Ti₃C₂O in P6₃/mmc by r2SCAN -> density 5.01 g/cm³, cohesive energy 6.98 eV/atom, states at Fermi level 0.287 per eV per atom
Cd₆ZnSb₂Te₄ (10-6) in C2/c by the study of adsorption in HSE06 (starting from r2SCAN+rVV10's structures) -> adsorption energy of O by HSE06 1.36 eV, adsorption energy of S by HSE06 -0.16 eV, adsorption energy of O less that of S by HSE06 1.52 eV
KTlLa₄O₄Te₃ in Cmmm by PBEsol -> magnetic moment 0.00 μB/atom
CoPtP (120) in Pmn2₁, ISPIN = 1 by r2SCAN -> work function 5.02 eV
Si₃₉C₄₁ in I-4m2 by DD-r2SCANH -> calculated band gap 1.48 eV
CaMn₂B₂C in I4/mmm by r2SCAN -> magnetic moment 0.00 μB/atom
Sr₂Pa₂O₇ in Fd-3m by SCAN -> magnetic moment 0.00 μB/atom
VAs2 in I4/mcm by r2SCAN -> density 6.83 g/cm³, energy above competing phases 104 meV/atom, cohesive energy 3.81 eV/atom, states at Fermi level 0.24 per eV per atom
NiPd₃Si₄ (120) in Pmc2₁, ISPIN = 1 by r2SCAN -> surface energy 1.26 J/m2
LaHgSn₂P₂ in P-3m1 by r2SCAN -> formation energy -0.48 eV/atom
MnNb₃O₆ in C2/m by r2SCAN -> magnetic moment 0.00 μB/atom
SrCa₂Br₂F₄ in I4/mmm by r2SCAN+U, scaled to measurement -> energy of Mn²⁺'s emission from r2SCAN+U 2.30 eV
BAs in P6₃mc by r2SCAN -> shear modulus 138 GPa, Young's modulus 312 GPa [experiment: BAs (cubic, F-43m): Young's modulus 388 GPa (single crystal); BAs (zincblende, F-43m): shear modulus 128 GPa (single crystal, averaged)]
Ni₁₅OsIr₂Zn₂ (10-11) in R-3m by r2SCAN -> surface energy 2.27 J/m2
AgCuMgSiTe₄ in Pc by r2SCAN+rVV10 -> calculated band gap 1.25 eV
ZnCN₂ (110) in I-42d by r2SCAN+rVV10 -> surface energy 0.53 J/m2
LiCuAl in P3m1 by r2SCAN -> bulk modulus 81 GPa
Pd₄AuIn in C2/m by r2SCAN -> calculated band gap 0.00 eV
Zr4Ta4N11 in C2/m by r2SCAN -> formation energy -1.52 eV/atom
K₂InGaTe₄ in I-42m by r2SCAN+rVV10 -> shear modulus 14 GPa, Young's modulus 35 GPa
UCN in C2/m by r2SCAN -> calculated band gap 0.00 eV
Sr₄Ti₃GeO₁₂ in P4/mnc by r2SCAN -> shear modulus 120 GPa, Young's modulus 296 GPa
Nb₄Al₂C₃ (0001) in P6₃/mmc by the study of adsorption in HSE06 (starting from r2SCAN's structures) -> adsorption energy of H by HSE06 -0.55 eV
CuAlPo2 in I-42d by r2SCAN+rVV10 -> magnetic moment 0.00 μB/atom
pyrite-type CdS₂ (100) in Pa-3 by r2SCAN+rVV10 -> ionization potential 5.23 eV
MgCo₄Si₂ in P4₂/mnm by r2SCAN -> formation energy -0.20 eV/atom
Cs₂CeO₃ in Cmc2₁ by r2SCAN -> density 5.22 g/cm³, energy above competing phases -37 meV/atom, cohesive energy 4.83 eV/atom
Y₇ScO₁₂ in R-3 by HSE06 -> calculated least direct gap 5.93 eV, density 4.95 g/cm³, energy above competing phases 3 meV/atom
Pr2Si2S7 in P21/c by r2SCAN -> density 3.43 g/cm³, energy above competing phases 64 meV/atom
CaSmSi₂ (001) in Pmmn by r2SCAN -> work function 2.05 eV
CaLaZn(PO₄)F₄ in I-4 by r2SCAN -> formation energy -3.29 eV/atom
K₃MoO₅ in P-3m1 by r2SCAN+U -> bulk modulus 27 GPa